Calculated properties

r2SCAN+rVV10 gives the reaction Sn (adatom) + Si (top layer) → Sn (top layer) + Si (adatom) (incorporation of an adatom) on clean Si(001)-(2×1) under +3.0% biaxial strain (in-plane supercell area 2.51 nm²) a mean length of the bonds between tin in the uppermost layer and neighbouring host atoms of 2.70 Å.